{"formula": "RuPt5", "sg": "P4/mmm", "case": "(110) surface, 7.7 Å film", "xc": "r²SCAN", "surface energy [J/m²]": 2.23}